Calculated properties

GGA-PBEsol gives Si5C3 (I-42m, No. 121) a volume of 12.4 Å³/atom. DFT-LDA gives Zr6C3N2 (C2/m, No. 12) (remark: doubtful: it includes the strain energy of another functional's geometry) an energy of formation of -1.40 eV/atom. GGA-PBEsol predicts that La2Co2Ge2N (C2/m) has a volume of 17.3 Å³/atom. SevenNet-l3i5 (machine-learned potential) gives Va_Cu^{0} in TiCo4Cu (F-43m, No. 216) (24-atom cell, from the pure elements) a defect formation energy of 1.45 eV. HISS+SOC gives the Cs2ThI6(10-10) surface (P-3m1, No. 164) (21.7 Å film) an electron affinity of 2.17 eV. r²SCAN predicts that the CoNi(001) surface (C2/m, No. 12) (11.3 Å film) has a density of states within about 0.2 eV of the Fermi level of 0.949 states/eV per atom, a spin polarisation near the Fermi level of -71.14 % and a largest spin moment on one atom of 1.938 μB. optB88-vdW predicts that the (10-10) surface of BaRh2In (P63/mmc) (12.0 Å film) has a computed band gap of 0.00 eV. DFT-LDA gives the SrPd2Al(010) surface (Pmmn, No. 59) (13.7 Å film) (remark: doubtful) a density of states within about 0.2 eV of the Fermi level of 0.406 states/eV per atom. GGA-PBEsol predicts that Zr_V in B2 VRu (1 in 16) has a density of states within about 0.4 eV of the Fermi level of 1.512 states/eV per atom. PBEsol+SOC predicts that a (001)-oriented film of dicerium trisulfide (about 8 Å thick) has a density of states within about 0.2 eV of the Fermi level of 2.954 states/eV per atom, a largest spin moment on one atom of 0.857 μB and a largest orbital moment on one atom, in size of 0.780 μB. SevenNet-l3i5 (machine-learned potential) gives As_Se in Mo3VS6Se2 (Imm2, No. 44) (1 in 4) (remark: doubtful: it includes the strain energy of another functional's geometry) a substitution energy of 0.85 eV. r²SCAN predicts that W substituting for Al (site 2 of 2) in D022 NbAl3 (I4/mmm) (1 in 27) has a density of states within about 0.4 eV of the Fermi level of 0.299 states/eV per atom.